Computed values

1. HgCdSeS in R3m, no. 160: HSEsol (remark: without LO-TO splitting) highest zone-center phonon frequency 261 cm-1
2. HfP<sub>2</sub>O<sub>6</sub> in P2<sub>1</sub>, no. 4: r²SCAN (remark: without LO-TO splitting) highest zone-center phonon frequency 1229 cm-1
3. Zn<sub>2</sub>SnGeN<sub>4</sub> in I-4, no. 82: r2SCANh (remark: without LO-TO splitting) highest zone-center phonon frequency 740 cm-1
4. orthorhombic yttrium tungstate in Pbcn, no. 60: r²SCAN (remark: without LO-TO splitting) highest zone-center phonon frequency 1019 cm-1